DFT results

[r2SCAN+rVV10] Pca2_1 ZrO2 (110) slab in vacuum (4 cation layers), polar axis c, bare (remark: not checked against measurements): surface stress component parallel to the 5.08 Å lattice vector (positive = tensile) = -2.75 N/m, surface stress in the in-plane direction orthogonal to the 5.08 Å edge of the surface cell (positive values tensile) = 0.90 N/m, surface shear stress magnitude along the 5.08 Å cell vector = 0.01 N/m